Calculated properties

The C-P pair (CGa–PN) in wurtzite gallium(III) nitride was studied in HSE06 (remark: C_Ga–P_N(+5) may not be converged; C_Ga–P_N can rearrange into a lower defect; shallow levels aren't counted), where its most positive stable charge state equals 5 e.